Calculated properties

formula	case	theory	remark	result
H-terminated Si0.5Ge0.5(100)-(2×1) with one H per dimer atom	reaction Si-H* + AlMe2(OiPr) → Si-AlMe(OiPr)* + CH4 (ligand exchange on a hydrogen-ended surface), surface cell area 1.22 nm²	transition-state theory on r2SCAN+rVV10	not checked against measurements; one random arrangement of the alloy	log10 of the rate constant of crossing the barrier in s⁻¹ (from the adsorbed state, 100 °C) -2.1; log10 of the rate constant of crossing the barrier in s⁻¹ (from the adsorbed state, 200 °C) 1.0; log10 of the rate constant of crossing the barrier in s⁻¹ (from the adsorbed state, 300 °C) 3.0; log10 of the rate constant of crossing the barrier in s⁻¹ (from the adsorbed state, 400 °C) 4.4
otherwise clean Ge(001)-2×1	reaction Cl* + H* → HCl(g) (recombinative desorption) at neighbouring atoms of two dimers in one row (Ge-Cl and Sn-H), 2.56 nm² cell	transition-state theory on RPBE//r2SCAN+rVV10	r2SCAN+rVV10 missed its lab check on barriers; the products lie above the transition state	log10 of the rate constant of crossing the barrier in s⁻¹ (300 °C) 4.9; log10 of the rate constant of crossing the barrier in s⁻¹ (400 °C) 6.1; log10 of the rate constant of crossing the barrier in s⁻¹ (500 °C) 7.0
otherwise clean Si(001)-2×1 with in-plane strain ε∥ = −1.5%	reaction H* + H* → H2(g) (recombinative desorption) at neighbouring atoms of two dimers in one row (Si-H and Si-H), surface cell area 2.29 nm²	transition-state theory on RPBE//r2SCAN+rVV10	r2SCAN+rVV10 missed its lab check on barriers; a state with two lone dangling bonds may have a lower, spin-polarized form	log10 of the rate constant of crossing the barrier in s⁻¹ (400 °C) 0.8; log10 of the rate constant of crossing the barrier in s⁻¹ (600 °C) 3.7; log10 of the rate constant of crossing the barrier in s⁻¹ (800 °C) 5.5; log10 of the rate constant of crossing the barrier in s⁻¹ (1000 °C) 6.8
otherwise clean Ge(001)-2×1 with in-plane strain ε∥ = +1.5%	reaction BH2* → BH* + H* (decomposition of an adsorbed fragment; the group's H moves to a surface Ge atom that is three or more bonds from its site, and its B atom bonds to a surface Ge atom that is bonded to its site) at the two atoms of one dimer (Ge-BH2 and Ge-H), surface cell area 2.64 nm²	transition-state theory on rev-vdW-DF2//r2SCAN+rVV10	r2SCAN+rVV10 missed its lab check on barriers; the surface rearranged as it relaxed	log10 of the rate constant of crossing the barrier in s⁻¹ (300 °C) -0.3; log10 of the rate constant of crossing the barrier in s⁻¹ (400 °C) 1.7; log10 of the rate constant of crossing the barrier in s⁻¹ (500 °C) 3.2
β-Si3N4(0001) with 6.0 NH2 and 6.0 NH per nm²	reaction N-H* + HfCp(NMe2)3 → N-Hf(C5H5)(NMe2)2* + HNMe2 (first ligand exchange), 1.50 nm² cell	transition-state theory on HSE06-D3(BJ)//r2SCAN+rVV10	r2SCAN+rVV10 missed its lab check on barriers	log10 of the rate constant of crossing the barrier in s⁻¹ (from the adsorbed state, 100 °C) -1.9; log10 of the rate constant of crossing the barrier in s⁻¹ (from the adsorbed state, 200 °C) 1.2; log10 of the rate constant of crossing the barrier in s⁻¹ (from the adsorbed state, 300 °C) 3.2; log10 of the rate constant of crossing the barrier in s⁻¹ (from the adsorbed state, 400 °C) 4.6
hydroxylated monoclinic HfO2(-111), with 2.3 terminal OH and 2.3 bridging OH per nm²	reaction O-H* + Ru(EtCp)2 → O-Ru(EtCp)* + EtCpH (first ligand exchange), 1.31 nm² cell	transition-state theory on rev-vdW-DF2//r2SCAN+rVV10	r2SCAN+rVV10 missed its lab check on barriers; the products lie above the transition state; the reference surface relaxed to a lower form	log10 of the rate constant of crossing the barrier in s⁻¹ (from the adsorbed state, 100 °C) -11.4; log10 of the rate constant of crossing the barrier in s⁻¹ (from the adsorbed state, 200 °C) -6.3; log10 of the rate constant of crossing the barrier in s⁻¹ (from the adsorbed state, 300 °C) -2.9; log10 of the rate constant of crossing the barrier in s⁻¹ (from the adsorbed state, 400 °C) -0.6
SiO2(101) surface (α-cristobalite) bearing 4.9 OH/nm² as single silanols	reaction O-H* + SiMe3(NMe2) → O-SiMe2(NMe2)* + CH4 (first ligand exchange), surface cell area 1.63 nm²	transition-state theory on HSE06-D3(BJ)//r2SCAN+rVV10	r2SCAN+rVV10 missed its lab check on barriers; a higher saddle may lie on the way	log10 of the rate constant of crossing the barrier in s⁻¹ (from the adsorbed state, 100 °C) -16.3; log10 of the rate constant of crossing the barrier in s⁻¹ (from the adsorbed state, 200 °C) -10.2; log10 of the rate constant of crossing the barrier in s⁻¹ (from the adsorbed state, 300 °C) -6.3; log10 of the rate constant of crossing the barrier in s⁻¹ (from the adsorbed state, 400 °C) -3.5
Si(001)-(2×1):H with a single C atom directly beneath the reaction site	reaction Si2H6(g) + H* → SiH3* + SiH4(g) (exchange with a surface group; the molecule's Si atom gives one of its own H atoms to the leaving group, and takes the surface's) at a surface Si atom, surface cell area 2.36 nm²	transition-state theory on ωB97M-V//r2SCAN+rVV10 with a CCSD(T) cluster correction	not checked against measurements	log10 of the rate constant of crossing the barrier in s⁻¹ (from the adsorbed state, 800 °C) 2.8; log10 of the rate constant of crossing the barrier in s⁻¹ (from the adsorbed state, 1000 °C) 4.3